Compound  Case  Functional  Remark  Result
a free-standing (101) film of 6 cation layers cut from rutile (P42/mnm) TiO2  2×1 cell, with 5 HF taken up on each face per 50 Å² cell  r²SCAN+rVV10  not checked against measurements  σ_surf along the 9.17 Å cell vector (tension-positive convention) -1.19 N/m; surface stress component perpendicular to the 9.17 Å axis (positive in tension) -0.93 N/m; absolute shear surface stress along the 9.17 Å lattice vector 0.29 N/m
extra Mo atom in fluorosilicate glass (SiOF) with 7% F  q = +1, mean over supercells  r²SCAN  the glass is a bond-switching model  Mo Bader charge, transition-state configuration of migration 0.90 e; transition-state total magnetic moment for migration 5 Bohr magnetons; shortest interatomic distance to Mo at the migration transition state 2.26 angstrom; distortion energy of the amorphous matrix at the saddle point for migration 0.55 eV